DFT results

Formula & Space group & Case & Functional & Remark & Result \\
\hline
m-HfO$_{2}$ & - & lanthanum-on-hafnium substitution next to an indium-on-hafnium substitution & HSE06 hybrid DFT & the host may rearrange around In_Hf–La_Hf(+1); a lower state of In_Hf–La_Hf(+1) may be missing & net magnetic moment of the defect with charge +1 1 Bohr magnetons \\
diamond cubic Si & Fd$\bar{3}$m & substitutional zinc next to substitutional germanium & HSE06 hybrid DFT & - & net magnetic moment of the defect with charge -1 1 Bohr magnetons; net magnetic moment of the defect with charge -2 0 Bohr magnetons \\